Calculated properties

Calculations on pyridine adsorbed on bare Re(0001) (coverage 0.95 per nm², intact) with vdW-DF2 yield a shortest N-Re bond length between adsorbate and surface of 2.29 Å.